crystal & symmetry & case & theory & remark & formation energy [eV] \\
\hline
trigonal ZrTi$_4$NbN$_6$ & P3m1 & neutral missing titanium atom (site 3 of 4), relative to the pure elements, supercell of 48 atoms & r2SCAN+SOC & doubtful: the cells may differ in a second way, such as a distortion that only some of them made, so their differences needn't come from the stated change & 3.30 \\
tetragonal ordered Hf$_{0.5}$Ti$_{2.5}$NbN$_4$ & I4/mmm & neutral missing niobium atom, relative to the pure elements, supercell of 32 atoms & HSE06 & doubtful: it includes the strain energy of another functional's geometry & 1.65 \\
triclinic ordered In$_{0.75}$Ga$_{0.25}$As$_{0.75}$Sb$_{0.25}$ & P1 & neutral gallium self-interstitial, relative to the pure elements, supercell of 32 atoms & HSE06 & doubtful: it includes the strain energy of another functional's geometry & 1.97 \\
cubic RhCu$_7$ & Fm$\bar{3}$m & neutral carbon interstitial defect, in the rhodium-rich limit, using a cell of 32 atoms & PBEsol & - & 1.63 \\
trigonal ordered Ga$_{0.25}$Al$_{0.75}$Sb & P3m1 & neutral antimony-on-gallium antisite, relative to the pure elements, supercell of 32 atoms & PBEsol & - & 1.42 \\
TaNbCN & P3m1 & neutral Nb vacancy (site 3 of 3), 48-atom cell, from the pure elements & rev-vdW-DF2 & doubtful: it includes the strain energy of another functional's geometry & 4.05 \\
monoclinic PbC$_2$N$_2$S$_2$ & C2/c & neutral missing nitrogen atom, relative to the pure elements, supercell of 28 atoms & PBEsol & - & 2.86 \\
In5Al2P4Sb3 & Cm & neutral In vacancy (site 1 of 5), 42-atom cell, from the pure elements & r2SCAN & - & 1.90 \\
hexagonal Y$_4$GaN$_3$ & P6$_3$/mmc & neutral missing yttrium atom (6-fold site), relative to the pure elements, supercell of 48 atoms & HSE06 & doubtful: it includes the strain energy of another functional's geometry & 4.61 \\
trigonal CdTiTeO$_6$ & P312 & neutral oxygen self-interstitial, relative to the pure elements, supercell of 27 atoms & LDA & doubtful: it includes the strain energy of another functional's geometry & 1.14 \\
tetragonal FeRh$_4$AuGa$_2$ & P4/mmm & neutral missing gallium atom (next to 4 Au and 8 Rh), relative to the pure elements, supercell of 32 atoms & r2SCAN & doubtful: it includes the strain energy of another functional's geometry & 2.84 \\
trigonal Sn$_2$Si$_9$C & P3m1 & neutral missing silicon atom (site 1 of 9), relative to the pure elements, supercell of 36 atoms & PET-OMAD-S (machine-learned potential) & doubtful: a label or description may not fit the structure that was computed & 0.93 \\